6H-SiC, started as P63mc (form 2) by PBEsol → theoretical density 3.223 g/cm³, mean nearest-neighbor separation 1.885 Å, a 3.078 Å, c 15.10 Å, minimum distance from Si to any other atom 1.884 Å; vs lab value: density 3.21 g/cm³ (6H), a = 3.08, c = 15.1 Å (α, 298 K)
cubic SrF2 in Fm-3m by HSE06+D3(BJ) → computed direct gap Eg,dir 9.236 eV